Simulation summary

InScN2 [P3m1], at 12 GPa | DFT (PBEsol) (remark: doubtful) | static permittivity 22.8
BiTeCl [P63mc] | PBE+D3(BJ) (remark: doubtful) | static permittivity 24.0